Calculated properties

Si_Al–Hf_Al in α-Al2O3 (charge +1, spin 1/2, about C3 symmetry, nucleus: O with 4 Al at 1.86 to 1.98 Å, 4.95 Å from the atom with the most spin, mean of 3 alike) was studied in HSE06 (remark: this charge is never the stable one), where its isotropic ¹⁷O hyperfine coupling a equals -3.07 MHz, its axial ¹⁷O hyperfine coupling b (A∥ = a + 2b) equals -0.73 MHz, its quadrupole coupling eQVzz/h of ¹⁷O equals 2.94 MHz, its field-gradient asymmetry η equals 0.43, its net spin on the atom (in its Voronoi cell) equals 0.004 electrons and its net p spin on the atom (in its PAW sphere) equals 0.003 electrons.